Computed values

formula, symmetry, functional, remark, bulk modulus [GPa]
orthorhombic VCo5, Cmmm, GGA-PBEsol, doubtful, 235
Ra3CaO4, Cmmm, HISS+SOC, -, 77
hexagonal Ca3SeC3, P-6m2, GGA-PBEsol, -, 64
Au5Pb, R32, r2SCAN meta-GGA, -, 112
tetragonal VPd2Cu, P4/mmm, GGA-PBEsol, -, 200
cubic Ta3Nb, Fm-3m, rev-vdW-DF2, -, 191
Al8NP7, P-4m2, GGA-PBEsol, -, 94
rhombohedral LiSrP, R-3m, GGA-PBEsol, -, 37
rhombohedral Cu3Sn2Pb, R32, PET-OMat-S (machine-learned potential), -, 66
orthorhombic Mg2LaYZn4In2, C222, GGA-PBEsol, -, 67
trigonal GaBNSb, P3m1, PET-OMat-S (machine-learned potential), -, 95
cubic MgHfNi2, Fm-3m, SOGGA, -, 141
tetragonal TiWMo2Si8, P4/mmm, GGA-PBEsol, -, 202
rhombohedral Sn5SSe2Te2, R-3m, GGA-PBEsol, -, 53
hexagonal SrCo2Al3, P6/mmm, HSE06 hybrid DFT, -, 99
orthorhombic Nb3VC2N2, Pmm2, PET-OMat-S (machine-learned potential), -, 258
Pb3SSeTe, P3m1, GGA-PBEsol, -, 52
monoclinic YGaI4, C2/m, rVV10, -, 15
cubic Co4Ti3Ni, Im-3m, PET-OMat-S (machine-learned potential), -, 168
monoclinic V2TiMoSi4, Pm, GGA-PBEsol, -, 188
rhombohedral LaH2I, R-3m, rVV10, -, 35
trigonal Al6AsSb5, P3m1, GGA-PBEsol, -, 56
TiAlSe, P4/nmm, GGA-PBEsol, -, 106
monoclinic TaNbW2, P2/m, SevenNet-0 (machine-learned potential), -, 251
tetragonal SrLiZn, P4/nmm, HSE06 hybrid DFT, doubtful: it relaxed to a cell whose proportions differ from the given one's by over 8%, 21
rhombohedral In3B2As5, R3m, SevenNet-l3i5 (machine-learned potential), -, 50
cubic NiSnSb, F-43m, PET-OMat-S (machine-learned potential), -, 78
tetragonal V2Pt3, I4/mmm, GGA-PBEsol, -, 268
monoclinic RbK3Tl2I6, C2, GGA-PBEsol, -, 14
tetragonal AgTaW2Mo4, P4/mmm, PET-MAD-S 1.6 (machine-learned potential), -, 208
Cs5AgO2Te, P4/mmm, PET-OMat-S (machine-learned potential), -, 16
orthorhombic NbAu, Cmme, DFT-LDA, -, 199